Relaxed structures from a DFT study of interstitial Co in HfZrO4 (P21)

They can include metastable forms and reference structures, such as a clean host or a free molecule. Learned potentials proposed many of the starting structures, and made any amorphous part.

A periodic cell (CoHf16O64Zr16, charge +4, net moment 1 μB), relaxed in HSE06 with forces of up to 0.12 eV/Å left:
97
Lattice="-0.0046 0 10.5321 10.0993 0 5.2652 -0.0023 10.1551 5.266" pbc="T T T"
Zr 1.165 2.554 2.532
Zr 3.868 0.026 2.725
O 2.785 3.28 3.47
O 0.19 1.282 3.825
O 5.196 1.268 3.787
O 0.233 6.331 3.832
O 0.113 3.805 4.087
O 2.82 0.712 4.445
O 2.784 5.915 4.69
Hf 3.805 2.415 5.167
Hf 1.109 5.068 5.485
O 2.219 3.343 6.022
O 7.326 3.274 6.014
O 2.21 8.421 6.019
O 4.923 1.175 6.399
O 9.93 1.28 6.48
O 4.848 6.325 6.472
O 5.003 3.753 6.94
O 7.281 0.649 7.099
O 2.232 0.761 7.073
O 7.271 5.865 7.195
O 2.131 5.792 7.275
Zr 6.378 2.379 7.673
Zr 1.165 2.524 7.696
Zr 1.174 7.615 7.715
Zr 6.224 7.618 7.727
Zr 3.843 5.02 8.023
Zr 8.927 5.098 8.08
O 2.828 3.158 8.59
O 2.854 8.364 8.597
O 7.915 8.381 8.61
O 7.765 3.408 8.711
O 5.164 1.353 9.048
O 0.186 1.252 9.095
O 5.201 6.348 9.066
O 0.158 6.358 9.133
O 0.136 3.798 9.32
O 0.17 8.891 9.295
O 5.238 8.912 9.252
O 2.805 0.53 9.671
O 7.863 0.822 9.708
O 7.958 5.872 9.803
O 4.722 4.04 9.868
O 2.787 5.815 9.889
Hf 3.71 2.181 10.31
Hf 8.945 7.641 10.329
Hf 3.893 7.718 10.291
Hf 8.884 2.543 10.385
Hf 6.277 10.09 10.618
Hf 6.275 0.006 10.675
Hf 0.937 5.112 10.656
Hf 6.377 5.093 10.689
Hf 1.169 10.134 10.679
O 2.369 3.518 11.156
Co 3.608 4.847 11.161
O 7.246 8.303 11.226
O 2.214 8.359 11.246
O 7.182 3.31 11.26
O 4.738 6.228 11.594
O 4.928 1.279 11.69
O 9.914 1.259 11.69
O 9.881 6.36 11.751
O 4.893 8.792 11.883
O 9.919 8.895 11.904
O 9.871 3.804 11.956
O 2.324 0.991 12.211
O 4.769 3.902 12.267
O 7.269 0.798 12.399
O 2.346 5.632 12.358
O 7.168 5.819 12.453
Zr 6.221 2.532 13.029
Zr 6.28 7.643 13.035
Zr 1.202 7.653 13.011
Zr 3.878 10.09 13.208
Zr 8.875 5.086 13.336
Zr 8.964 10.148 13.31
Zr 3.856 5.069 13.758
O 2.936 8.247 13.83
O 7.858 3.305 13.899
O 7.921 8.359 13.882
O 5.279 6.379 14.454
O 0.221 8.873 14.535
O 5.258 8.944 14.543
O 5.139 3.789 14.848
O 7.907 0.75 15.028
O 7.925 5.819 15.112
Hf 8.912 2.491 15.592
Hf 8.906 7.637 15.638
Hf 3.9 7.691 15.665
Hf 1.113 10.123 15.949
Hf 6.28 5.064 16.066
O 7.263 8.415 16.508
O 9.926 6.381 17.05
O 9.977 3.814 17.221
O 4.878 8.901 17.176
O 9.946 8.886 17.19
Zr 8.914 10.151 18.542

A periodic cell (CoHf16O64Zr16, charge +3), relaxed in HSE06 with forces of up to 0.13 eV/Å left:
97
Lattice="-0.0046 0 10.5321 10.0993 0 5.2652 -0.0023 10.1551 5.266" pbc="T T T"
O 2.2 0.644 1.966
Zr 1.195 2.508 2.49
Zr 3.869 0.002 2.841
O 2.902 3.266 3.284
O 0.036 1.247 3.603
O 5.257 1.283 3.858
O 0.157 6.378 3.895
O 0.189 3.808 4.063
O 2.828 0.81 4.531
O 2.829 5.884 4.535
O 7.938 0.786 4.553
Hf 3.914 2.55 5.07
Hf 6.241 0.023 5.431
Hf 1.133 5.159 5.415
O 2.237 3.382 5.865
O 7.184 3.343 6
O 2.228 8.196 6.114
O 4.908 1.283 6.465
O 4.814 6.347 6.533
O 4.809 3.812 6.712
O 2.236 0.754 7.083
O 7.347 0.865 7.112
O 2.102 5.739 7.239
O 7.219 5.851 7.199
Zr 1.16 2.545 7.359
Zr 6.204 2.575 7.729
Zr 1.155 7.583 7.845
Zr 6.218 7.627 7.794
Zr 3.854 0.046 8.044
Zr 3.82 5.115 8.075
Zr 8.914 5.096 8.079
O 7.864 3.34 8.613
O 2.685 3.125 8.706
O 2.814 8.381 8.719
O 7.872 8.415 8.671
O 0.217 1.37 8.806
O 5.179 1.292 9.125
O 5.187 6.361 9.144
O 0.144 6.301 9.185
O 5.2 3.852 9.301
O 0.119 8.828 9.397
O 5.22 8.892 9.381
O 0.248 3.745 9.465
O 7.822 0.747 9.803
O 2.821 5.836 9.831
O 7.874 5.888 9.834
O 2.723 0.951 9.914
Co 1.407 2.333 9.905
Hf 8.862 2.544 10.276
Hf 4.057 2.58 10.421
Hf 3.865 7.613 10.396
Hf 8.869 7.645 10.397
Hf 1.224 10.065 10.643
Hf 6.228 5.107 10.705
Hf 1.141 5.176 10.772
O 0.281 1.515 11.222
O 2.26 3.318 11.204
O 7.209 3.292 11.222
O 2.204 8.345 11.337
O 7.265 8.448 11.354
O 9.981 1.267 11.492
O 4.89 1.276 11.763
O 4.862 6.365 11.774
O 9.876 6.417 11.79
O 9.849 3.855 11.886
O 4.883 3.833 11.952
O 4.839 8.916 11.989
O 9.962 8.982 12.017
O 7.266 0.781 12.443
O 2.174 5.844 12.481
O 7.214 5.832 12.462
Zr 6.251 2.562 13.006
Zr 6.168 7.627 13.024
Zr 1.168 7.656 13.071
Zr 8.912 0.014 13.312
Zr 8.869 5.117 13.323
Zr 3.852 5.086 13.356
Zr 8.767 10.023 13.397
O 7.94 3.305 13.88
O 7.857 8.289 13.967
O 2.737 8.565 14.078
O 5.209 6.371 14.428
O 5.241 3.837 14.596
O 0.119 8.911 14.645
O 5.205 8.911 14.602
O 7.886 5.793 15.118
Hf 8.773 2.575 15.634
Hf 3.909 7.6 15.658
Hf 8.868 7.58 15.714
Hf 6.188 5.112 16.007
Hf 1.317 9.874 16.017
Hf 6.215 10.131 16.012
O 7.227 8.383 16.573
O 9.892 6.384 17.078
O 4.85 8.885 17.248
O 9.923 3.829 17.269
O 9.933 8.902 17.276

A periodic cell (CoHf16O64Zr16, charge +2, net moment 1 μB), relaxed in HSE06 with forces of up to 0.14 eV/Å left:
97
Lattice="-0.0046 0 10.5321 10.0993 0 5.2652 -0.0023 10.1551 5.266" pbc="T T T"
O 2.225 0.837 1.85
Zr 1.184 2.563 2.486
Zr 3.867 0.025 2.772
O 2.848 3.266 3.407
O 0.195 1.294 3.832
O 5.218 1.277 3.832
O 0.196 6.348 3.857
O 0.169 3.817 4.067
O 2.857 0.717 4.536
O 7.911 0.738 4.542
O 2.827 5.858 4.647
Hf 3.854 2.486 5.149
Hf 1.126 5.076 5.471
O 2.187 3.298 5.987
O 7.261 3.277 6.002
O 2.195 8.393 6
O 4.879 1.229 6.459
O 9.927 1.293 6.473
O 4.851 6.337 6.477
O 4.889 3.784 6.734
O 2.188 0.729 7.157
O 7.243 0.732 7.169
O 2.147 5.806 7.225
O 7.219 5.8 7.214
Zr 1.177 2.532 7.721
Zr 6.253 2.522 7.74
Zr 1.17 7.63 7.729
Zr 6.225 7.613 7.747
Zr 3.856 5.053 8.017
Zr 8.928 0.024 8.053
Zr 8.922 5.088 8.078
O 2.871 3.225 8.576
O 7.893 3.3 8.645
O 7.924 8.347 8.611
O 2.859 8.373 8.602
O 5.219 1.24 9.073
O 0.176 1.27 9.112
O 5.176 6.346 9.091
O 0.137 6.365 9.121
O 0.141 3.81 9.318
O 0.173 8.899 9.31
O 5.248 8.907 9.3
O 5.173 3.804 9.412
O 2.838 0.668 9.767
O 7.913 0.753 9.805
O 7.928 5.846 9.817
O 2.745 5.872 9.823
Hf 3.861 2.363 10.282
Hf 3.878 7.698 10.315
Hf 8.924 2.534 10.369
Hf 8.937 7.643 10.35
Hf 0.978 5.117 10.666
Hf 6.322 5.054 10.673
Hf 1.172 10.147 10.696
Hf 6.25 10.142 10.688
O 2.303 3.436 11.152
Co 3.585 4.871 11.152
O 7.246 8.348 11.245
O 7.239 3.288 11.257
O 2.202 8.364 11.253
O 4.78 6.27 11.632
O 4.893 1.259 11.711
O 9.918 1.269 11.723
O 9.883 6.362 11.752
O 4.88 8.836 11.923
O 9.916 8.906 11.933
O 9.899 3.813 11.953
O 4.836 3.834 12.054
O 7.237 0.743 12.445
O 2.196 5.735 12.445
O 7.182 5.809 12.453
Zr 6.224 2.529 13.016
Zr 1.194 7.619 13.002
Zr 6.256 7.623 13.012
Zr 8.879 5.082 13.326
Zr 3.86 10.103 13.278
Zr 3.85 5.074 13.618
O 7.881 3.279 13.891
O 2.892 8.291 13.873
O 7.901 8.361 13.88
O 5.252 6.363 14.43
O 0.201 8.888 14.571
O 5.238 8.891 14.583
O 5.204 3.8 14.691
O 7.909 5.821 15.1
Hf 8.895 2.513 15.618
Hf 8.903 7.648 15.628
Hf 3.886 7.662 15.669
Hf 6.252 5.076 16.011
Hf 6.253 10.139 15.959
Hf 1.144 10.151 15.962
O 7.234 8.359 16.516
O 9.867 6.374 17.031
O 9.938 3.817 17.206
O 4.867 8.888 17.211
O 9.927 8.888 17.203
Zr 8.919 10.154 18.575

A periodic cell (CoHf16O64Zr16, charge +1, net moment 2 μB), relaxed in HSE06 with forces of up to 0.11 eV/Å left:
97
Lattice="-0.0046 0 10.5321 10.0993 0 5.2652 -0.0023 10.1551 5.266" pbc="T T T"
O 2.198 0.776 1.889
Zr 1.185 2.56 2.463
Zr 3.867 0.025 2.785
O 2.865 3.259 3.384
O 0.189 1.279 3.84
O 5.227 1.276 3.848
O 0.191 6.348 3.846
O 0.178 3.813 4.052
O 7.913 0.736 4.549
O 2.864 0.727 4.556
O 2.839 5.849 4.606
Hf 3.86 2.508 5.136
Hf 6.242 0.004 5.434
Hf 1.146 5.079 5.447
O 2.188 3.29 5.982
O 7.243 3.268 5.994
O 2.191 8.373 5.989
O 4.872 1.258 6.473
O 9.914 1.282 6.477
O 4.848 6.344 6.487
O 4.878 3.802 6.727
O 2.179 0.73 7.172
O 7.234 0.733 7.183
O 2.156 5.804 7.184
O 7.213 5.798 7.214
Zr 1.175 2.537 7.724
Zr 6.239 2.535 7.745
Zr 1.187 7.619 7.737
Zr 6.224 7.619 7.747
Zr 3.85 5.073 8.035
Zr 8.922 0.011 8.061
Zr 8.915 5.088 8.076
O 2.861 3.248 8.597
O 7.901 3.288 8.636
O 7.927 8.338 8.608
O 2.867 8.393 8.6
O 0.176 1.27 9.116
O 5.216 1.253 9.093
O 5.184 6.349 9.111
O 0.122 6.358 9.104
O 0.151 3.805 9.309
O 0.179 8.888 9.322
O 5.251 8.903 9.309
O 5.184 3.811 9.398
O 2.701 5.955 9.728
O 2.842 0.677 9.789
O 7.909 0.746 9.815
O 7.921 5.839 9.823
Hf 3.853 2.403 10.316
Hf 3.881 7.681 10.326
Hf 8.932 2.534 10.362
Hf 8.933 7.635 10.359
Hf 1.008 5.101 10.659
Hf 6.297 5.064 10.704
Hf 1.173 10.151 10.695
Co 3.531 4.878 11.11
O 2.19 3.287 11.196
O 7.251 8.365 11.246
O 7.264 3.288 11.256
O 2.204 8.37 11.253
O 4.881 1.257 11.725
O 9.915 1.268 11.73
O 4.866 6.357 11.706
O 9.898 6.357 11.737
O 9.911 3.813 11.943
O 4.876 8.884 11.927
O 9.924 8.895 11.947
O 4.907 3.819 12.04
O 7.233 0.723 12.448
O 2.19 5.743 12.424
O 7.214 5.816 12.461
Zr 6.239 2.524 13.016
Zr 1.195 7.614 12.992
Zr 6.23 7.627 12.997
Zr 8.889 5.077 13.319
Zr 3.857 10.126 13.295
Zr 3.884 5.065 13.537
O 7.9 3.267 13.889
O 2.888 8.302 13.868
O 7.905 8.352 13.882
O 5.262 6.363 14.436
O 0.196 8.886 14.582
O 5.232 8.892 14.582
O 5.221 3.8 14.674
O 7.911 5.803 15.109
Hf 8.899 2.521 15.626
Hf 8.898 7.634 15.62
Hf 3.878 7.646 15.656
Hf 6.24 5.079 16.004
Hf 6.24 10.139 15.963
Hf 1.15 10.151 15.973
O 7.228 8.351 16.513
O 9.878 6.369 17.016
O 9.899 3.822 17.2
O 4.865 8.888 17.212
O 9.927 8.887 17.209
Zr 8.922 10.151 18.586

A periodic cell (CoHf16O64Zr16, net moment 1 μB), relaxed in HSE06 with forces of up to 0.11 eV/Å left:
97
Lattice="-0.0046 0 10.5321 10.0993 0 5.2652 -0.0023 10.1551 5.266" pbc="T T T"
O 2.198 0.776 1.902
Zr 1.199 2.577 2.446
Zr 3.882 0.055 2.778
O 2.891 3.27 3.363
O 0.214 1.284 3.834
O 5.247 1.298 3.84
O 0.192 6.362 3.849
O 0.216 3.829 4.043
O 7.926 0.744 4.542
O 2.887 0.742 4.56
O 2.853 5.858 4.595
Hf 3.889 2.541 5.124
Hf 1.19 0.014 5.423
Hf 6.255 0.011 5.428
Hf 1.173 5.087 5.453
O 2.186 3.278 5.96
O 7.255 3.283 5.957
O 2.206 8.377 5.988
O 4.893 1.276 6.461
O 9.933 1.292 6.461
O 4.867 6.375 6.502
O 4.866 3.823 6.668
O 2.188 0.742 7.172
O 7.261 0.709 7.168
O 2.176 5.795 7.191
O 7.22 5.803 7.204
Zr 1.183 2.546 7.709
Zr 6.271 2.543 7.695
Zr 1.211 7.609 7.741
Zr 6.23 7.632 7.736
Zr 3.867 0 8.055
Zr 8.948 0.015 8.054
Zr 3.874 5.049 8.146
Zr 8.916 5.09 8.08
O 2.902 3.232 8.567
O 8.001 3.235 8.571
O 7.937 8.345 8.6
O 2.878 8.422 8.598
O 5.246 1.245 9.086
O 0.187 1.279 9.102
O 0.109 6.365 9.092
O 5.214 6.377 9.137
O 5.427 3.731 9.216
O 0.172 3.816 9.291
O 0.193 8.891 9.326
O 5.259 8.923 9.303
O 2.671 6.03 9.733
O 2.86 0.731 9.8
O 7.933 0.736 9.816
O 7.91 5.827 9.81
Hf 3.93 2.527 10.28
Hf 8.942 2.548 10.339
Hf 3.884 7.713 10.333
Hf 8.934 7.625 10.353
Hf 1.187 0.009 10.699
Hf 6.241 0.01 10.684
Hf 1.007 5.112 10.661
Hf 6.211 5.065 10.669
Co 3.492 4.93 11.087
O 2.195 3.306 11.2
O 7.27 3.285 11.232
O 7.25 8.36 11.231
O 2.212 8.396 11.261
O 4.891 1.293 11.716
O 9.926 1.282 11.724
O 4.839 6.391 11.736
O 9.908 6.359 11.732
O 9.919 3.822 11.931
O 4.885 8.91 11.931
O 4.899 3.836 11.97
O 9.942 8.893 11.952
O 7.239 0.729 12.445
O 2.167 5.787 12.442
O 7.198 5.815 12.44
Zr 6.251 2.543 12.988
Zr 1.198 7.631 12.996
Zr 6.234 7.635 12.989
Zr 8.932 0.005 13.315
Zr 8.878 5.089 13.296
Zr 3.886 5.083 13.499
O 7.926 3.262 13.863
O 2.886 8.335 13.882
O 7.917 8.354 13.867
O 5.264 6.376 14.434
O 5.251 3.82 14.619
O 0.196 8.899 14.588
O 5.24 8.895 14.585
O 7.905 5.811 15.091
Hf 8.92 2.533 15.61
Hf 8.9 7.641 15.611
Hf 3.893 7.647 15.661
Hf 6.222 5.099 15.999
O 7.232 8.36 16.504
O 9.87 6.383 17.013
O 9.904 3.835 17.18
O 4.876 8.916 17.209
O 9.932 8.901 17.205

A periodic cell (CoHf16O64Zr16, charge -1), relaxed in HSE06:
97
Lattice="-0.0046 0 10.5321 10.0993 0 5.2652 -0.0023 10.1551 5.266" pbc="T T T"
O 2.189 0.666 1.906
Zr 1.217 2.611 2.412
Zr 3.861 0.001 2.812
O 3.08 2.961 3.281
O 0.189 1.321 3.85
O 0.126 6.439 3.843
O 5.282 1.224 3.868
O 0.263 3.886 4.007
O 2.819 5.755 4.523
O 2.894 0.677 4.595
O 7.907 0.691 4.561
Hf 3.902 2.494 5.095
Hf 1.164 0.048 5.416
Hf 1.172 5.072 5.574
O 7.183 3.235 5.933
O 2.189 3.264 5.957
O 2.16 8.304 5.959
O 4.87 1.233 6.484
O 9.93 1.263 6.46
O 4.825 6.33 6.456
O 4.861 3.797 6.662
O 7.203 5.806 7.143
O 2.154 0.724 7.198
O 7.232 0.71 7.178
O 2.172 5.803 7.216
Zr 1.176 2.543 7.748
Zr 6.244 2.533 7.702
Zr 6.213 7.605 7.722
Zr 1.163 7.638 7.753
Zr 8.935 0.033 8.046
Zr 8.932 5.078 7.996
Zr 3.871 5.064 8.076
O 2.906 3.221 8.576
O 7.949 3.242 8.589
O 2.865 8.314 8.603
O 7.898 8.344 8.597
O 5.241 1.249 9.104
O 0.173 1.284 9.113
O 5.222 6.325 9.093
O 0.16 6.376 9.127
O 0.208 3.825 9.286
O 5.261 3.791 9.292
O 5.209 8.844 9.344
O 0.175 8.924 9.306
O 2.862 0.727 9.816
O 7.92 0.736 9.827
O 2.845 5.775 9.805
O 7.91 5.809 9.797
Hf 3.9 2.509 10.329
Hf 8.93 2.544 10.335
Hf 8.907 7.623 10.347
Hf 3.83 7.569 10.38
Hf 6.25 5.063 10.673
Hf 6.217 10.11 10.698
Hf 1.154 5.044 10.81
O 2.204 3.247 11.175
O 7.251 3.239 11.221
O 7.222 8.319 11.235
O 2.171 8.44 11.208
O 4.867 1.246 11.728
O 9.898 1.305 11.743
O 4.914 6.318 11.69
O 9.88 6.359 11.772
O 4.889 3.764 11.884
O 9.907 3.812 11.93
O 9.906 8.89 11.938
O 4.853 8.848 11.966
O 2.335 6.091 12.318
O 7.208 0.7 12.445
O 7.226 5.76 12.447
Zr 1.146 7.726 12.948
Zr 6.23 2.515 12.986
Zr 6.213 7.57 12.996
Zr 8.898 0.018 13.334
Zr 3.854 4.924 13.288
Zr 3.856 10.145 13.324
Zr 8.921 5.089 13.352
Co 1.405 5.122 13.579
O 7.932 3.236 13.848
O 7.906 8.349 13.852
O 2.83 8.374 13.895
O 5.186 6.323 14.371
O 5.272 3.784 14.563
O 0.149 8.933 14.582
O 5.214 8.867 14.59
O 7.882 5.821 15.067
Hf 8.905 2.526 15.594
Hf 3.849 7.592 15.6
Hf 8.904 7.638 15.597
Hf 6.199 5.071 15.951
Hf 1.179 10.148 15.975
Hf 6.219 10.133 15.955
O 7.213 8.341 16.488
O 9.882 6.409 16.983
O 9.735 3.751 17.057
O 4.849 8.872 17.21
O 9.874 8.938 17.172

A periodic cell (CoHf16O64Zr16, charge -2, net moment 1 μB), relaxed in HSE06 with forces of up to 0.14 eV/Å left:
97
Lattice="-0.0046 0 10.5321 10.0993 0 5.2652 -0.0023 10.1551 5.266" pbc="T T T"
O 2.19 0.647 1.919
Zr 1.215 2.643 2.433
O 3.073 2.981 3.288
O 5.273 1.21 3.864
O 0.173 1.322 3.851
O 0.17 6.423 3.854
O 0.141 3.835 4.108
O 2.806 5.769 4.509
O 2.877 0.703 4.584
O 7.897 0.685 4.563
Hf 3.899 2.499 5.085
Hf 1.143 0.092 5.41
Hf 1.151 5.06 5.549
O 7.172 3.225 5.922
O 2.182 3.262 5.95
O 2.17 8.312 5.966
O 4.821 6.322 6.447
O 4.858 1.218 6.471
O 9.926 1.256 6.466
O 4.853 3.789 6.646
O 7.207 5.793 7.147
O 2.145 0.747 7.204
O 7.225 0.704 7.177
O 2.162 5.794 7.199
Zr 6.24 2.528 7.694
Zr 1.158 7.632 7.75
Zr 6.211 7.58 7.739
Zr 1.172 2.557 7.765
Zr 8.934 0.035 8.039
Zr 8.983 5.064 8.008
Zr 3.865 5.055 8.059
Zr 3.849 10.122 8.099
O 2.915 3.205 8.565
O 7.913 3.232 8.591
O 2.856 8.278 8.625
O 7.893 8.347 8.596
O 5.238 1.243 9.1
O 0.172 1.286 9.122
O 5.206 6.305 9.082
O 0.142 6.402 9.108
O 0.204 3.832 9.31
O 5.26 3.782 9.281
O 0.175 8.939 9.301
O 5.185 8.816 9.382
O 2.866 0.717 9.819
O 7.909 0.713 9.826
O 2.84 5.716 9.779
O 7.915 5.832 9.788
Hf 3.902 2.498 10.325
Hf 8.919 7.625 10.338
Hf 8.901 2.531 10.351
Hf 3.755 7.491 10.444
Hf 6.272 5.054 10.648
Hf 6.202 10.086 10.697
Hf 1.184 5.017 10.887
O 2.185 3.181 11.156
O 7.237 3.244 11.233
O 7.244 8.324 11.237
O 2.163 8.542 11.195
O 4.864 1.232 11.729
O 4.997 6.311 11.664
O 9.884 1.321 11.762
O 9.883 6.359 11.757
O 4.879 3.749 11.861
O 9.908 8.887 11.934
O 9.913 3.821 11.967
O 4.857 8.829 11.998
O 2.51 6.306 12.162
O 7.213 0.704 12.443
O 7.251 5.75 12.445
Zr 1.169 7.753 12.91
Zr 6.218 2.51 12.991
Zr 6.231 7.558 12.996
Zr 8.897 0.02 13.343
Zr 3.88 4.932 13.258
Zr 3.848 10.148 13.318
Zr 8.935 5.09 13.364
Co 1.506 5.257 13.539
O 7.93 3.226 13.849
O 7.908 8.35 13.851
O 2.822 8.399 13.909
O 5.196 6.337 14.378
O 5.285 3.782 14.55
O 0.152 8.935 14.577
O 5.208 8.869 14.604
O 7.88 5.824 15.071
Hf 8.905 2.523 15.597
Hf 3.85 7.595 15.599
Hf 8.91 7.647 15.596
Hf 6.209 5.071 15.956
Hf 6.213 10.118 15.963
Hf 1.185 10.152 15.985
O 7.206 8.329 16.49
O 9.881 6.426 16.976
O 9.712 3.734 17.064
O 4.851 8.856 17.229
O 9.858 8.955 17.161

A periodic cell (CoHf16O64Zr16, charge +1), relaxed in HSE06 with forces of up to 0.17 eV/Å left:
97
Lattice="-0.0046 0 10.5321 10.0993 0 5.2652 -0.0023 10.1551 5.266" pbc="T T T"
O 2.214 0.816 1.878
Zr 1.198 2.579 2.466
Zr 3.878 0.042 2.768
O 2.877 3.265 3.377
O 0.219 1.305 3.828
O 5.238 1.288 3.828
O 0.176 6.372 3.871
O 0.205 3.836 4.053
O 2.884 0.724 4.546
O 7.926 0.75 4.541
O 2.839 5.867 4.62
Hf 3.881 2.516 5.128
Hf 1.191 0.013 5.428
Hf 1.15 5.093 5.459
O 2.194 3.296 5.968
O 7.265 3.289 5.966
O 2.204 8.396 5.992
O 4.897 1.254 6.454
O 9.943 1.306 6.46
O 4.86 6.359 6.476
O 4.877 3.812 6.673
O 2.197 0.745 7.165
O 7.259 0.716 7.163
O 2.165 5.811 7.213
O 7.211 5.79 7.205
Zr 6.272 2.543 7.702
Zr 1.199 2.555 7.717
Zr 1.185 7.64 7.732
Zr 6.235 7.622 7.737
Zr 8.947 0.033 8.048
Zr 3.875 5.068 8.044
Zr 8.919 5.098 8.076
O 2.921 3.25 8.562
O 7.984 3.245 8.584
O 2.872 8.386 8.598
O 7.933 8.352 8.6
O 5.252 1.241 9.074
O 0.191 1.29 9.103
O 0.14 6.381 9.118
O 5.19 6.355 9.102
O 5.362 3.753 9.248
O 0.174 3.831 9.309
O 0.187 8.912 9.309
O 5.255 8.912 9.298
O 2.862 0.735 9.785
O 7.941 0.739 9.813
O 7.91 5.833 9.807
O 2.742 5.91 9.811
Hf 3.941 2.476 10.269
Hf 8.935 7.641 10.348
Hf 3.876 7.705 10.324
Hf 8.944 2.548 10.352
Hf 1.184 0.017 10.689
Hf 1.015 5.141 10.687
Hf 6.259 5.051 10.659
Hf 6.258 10.152 10.685
Co 3.59 4.871 11.134
O 7.261 3.281 11.231
O 2.305 3.435 11.159
O 7.241 8.346 11.229
O 2.202 8.382 11.253
O 4.899 1.274 11.707
O 9.935 1.29 11.727
O 4.774 6.293 11.654
O 9.895 6.371 11.752
O 9.919 3.828 11.944
O 4.881 8.861 11.926
O 9.928 8.912 11.934
O 4.881 3.822 11.989
O 7.243 0.737 12.444
O 7.189 5.807 12.44
O 2.106 5.802 12.507
Zr 6.242 2.539 12.996
Zr 1.19 7.633 13.006
Zr 6.258 7.622 12.998
Zr 8.933 0.014 13.31
Zr 8.889 5.097 13.316
Zr 3.872 10.138 13.302
Zr 3.84 5.084 13.529
O 7.916 3.275 13.864
O 2.885 8.339 13.884
O 7.911 8.363 13.861
O 5.244 6.372 14.412
O 5.23 3.813 14.634
O 0.196 8.91 14.581
O 5.246 8.894 14.58
O 7.905 5.831 15.08
Hf 8.92 2.538 15.605
Hf 8.907 7.659 15.617
Hf 3.892 7.663 15.657
Hf 6.253 10.153 15.95
Hf 6.238 5.094 15.984
O 7.232 8.355 16.504
O 9.84 6.388 17.024
O 9.942 3.832 17.19
O 4.876 8.902 17.207
O 9.926 8.909 17.194

A periodic cell (CoHf16O64Zr16, charge +1), relaxed in HSE06:
97
Lattice="-0.0046 0 10.5321 10.0993 0 5.2652 -0.0023 10.1551 5.266" pbc="T T T"
O 2.217 0.808 1.874
Zr 1.196 2.573 2.459
Zr 3.88 0.036 2.772
O 2.874 3.272 3.375
O 0.208 1.298 3.824
O 5.236 1.286 3.831
O 0.188 6.368 3.853
O 0.197 3.834 4.049
O 2.877 0.734 4.541
O 7.921 0.751 4.537
O 2.843 5.865 4.608
Hf 3.877 2.518 5.127
Hf 1.19 0.009 5.422
Hf 6.258 0.006 5.423
Hf 1.154 5.093 5.449
O 2.199 3.303 5.973
O 7.26 3.288 5.98
O 2.204 8.394 5.987
O 4.892 1.263 6.457
O 9.936 1.299 6.46
O 4.864 6.356 6.473
O 4.881 3.811 6.696
O 2.198 0.748 7.16
O 7.253 0.734 7.168
O 2.172 5.819 7.195
O 7.218 5.799 7.207
Zr 6.257 2.549 7.726
Zr 1.193 2.55 7.714
Zr 1.19 7.637 7.728
Zr 6.236 7.623 7.739
Zr 8.935 0.03 8.047
Zr 3.868 5.075 8.03
Zr 8.924 5.097 8.067
O 2.892 3.259 8.577
O 7.947 3.273 8.605
O 2.873 8.396 8.595
O 7.934 8.354 8.601
O 5.24 1.246 9.075
O 0.186 1.286 9.101
O 0.14 6.375 9.107
O 5.192 6.354 9.097
O 0.166 3.825 9.308
O 5.28 3.78 9.318
O 0.188 8.907 9.309
O 5.257 8.914 9.301
O 2.853 0.718 9.778
O 7.932 0.747 9.809
O 7.924 5.843 9.808
O 2.729 5.934 9.765
Hf 3.901 2.439 10.286
Hf 8.942 7.645 10.349
Hf 3.886 7.695 10.319
Hf 8.945 2.546 10.35
Hf 1.171 0.011 10.692
Hf 1.021 5.124 10.67
Hf 6.297 5.059 10.674
Co 3.574 4.874 11.124
O 7.277 3.292 11.242
O 2.253 3.367 11.182
O 2.211 8.383 11.247
O 7.251 8.361 11.234
O 4.897 1.268 11.709
O 9.935 1.285 11.72
O 4.836 6.331 11.674
O 9.904 6.371 11.74
O 9.924 3.826 11.941
O 4.883 8.876 11.925
O 9.931 8.909 11.936
O 4.909 3.82 12.009
O 7.247 0.739 12.438
O 7.213 5.82 12.439
O 2.147 5.795 12.467
Zr 6.248 2.536 13.001
Zr 1.2 7.627 12.996
Zr 6.251 7.628 12.993
Zr 8.935 0.009 13.309
Zr 8.899 5.094 13.314
Zr 3.871 10.135 13.291
Zr 3.866 5.08 13.531
O 7.911 3.284 13.875
O 2.888 8.334 13.874
O 7.91 8.367 13.867
O 5.258 6.372 14.414
O 0.197 8.906 14.579
O 5.242 8.897 14.579
O 5.229 3.811 14.651
O 7.91 5.828 15.085
Hf 8.911 2.534 15.612
Hf 8.909 7.653 15.613
Hf 3.89 7.658 15.651
Hf 6.254 10.149 15.95
Hf 6.247 5.09 15.988
O 7.237 8.358 16.507
O 9.861 6.382 17.013
O 9.927 3.83 17.195
O 4.877 8.897 17.207
O 9.931 8.901 17.196
